* Sn₃S₂Br₂ [C2/m, No. 12]: r2SCAN with spin–orbit coupling spin splitting ΔEVB 0.00 meV, α (VB spin splitting) 0.00 eV Å, spin splitting of the conduction band 0.00 meV, k-linear conduction-band spin-splitting coefficient 0.00 eV Å
* tin sesquiselenide [Pnma, No. 62]: r2SCAN with spin–orbit coupling spin splitting ΔEVB 0.00 meV, α (VB spin splitting) 0.00 eV Å, spin splitting of the conduction band 0.00 meV, k-linear conduction-band spin-splitting coefficient 0.00 eV Å
* C₅H₁₃NO₇ [P2₁, No. 4]: r2SCAN with spin–orbit coupling spin splitting ΔEVB 2 meV, spin splitting of the conduction band 0.00 meV
* Cs2KAlSb2 [Ibam]: r2SCAN with spin–orbit coupling spin splitting ΔEVB 0.00 meV, α (VB spin splitting) 0.00 eV Å, spin splitting of the conduction band 0.00 meV, k-linear conduction-band spin-splitting coefficient 0.00 eV Å